Formula & Method & Remark & Migration barrier of the pair of substitutional Sb and a vacancy on Ir sites (along [1-10]) [eV] & Migration barrier of the pair of substitutional Sb and a vacancy on Ir sites (along [33-2]) [eV] \\
\hline
boundary diffusion of Sb in fcc Ir along the Σ11 (113)[1-10] symmetric tilt boundary & RPBE & the same calculation in r2SCAN missed its lab check & 1.82 & 2.88 \\